Computed values

Q: What does rev-vdW-DF2 give for the reaction Si2Cl6* → SiCl2SiCl3* + Cl* on Ni/Si-terminated NiSi(111) precovered with 1.9 (Cp) per nm² (1.54 nm² cell)?
A: The TS Si···Cl distance (bond cleavage) is 2.15 Å, the abs(ν_imag) at the TS, rigid slab is 103 cm-1, the net QTAIM charge on the adsorbate in the transition state is -0.38 e and the zero-point energy correction to the forward activation energy is -0.02 eV.